HISS run on V_O + H + F complex near the a-HfO2/a-InGaZnO4 interface, 5.7 angstroms inside the HfO2 (amorphous) from interface 1 (remark: one site in one model; shallow levels aren't counted) finished: thermodynamically stable charge state for all Fermi levels in the gap of amorphous InGaZnO4 = 2 e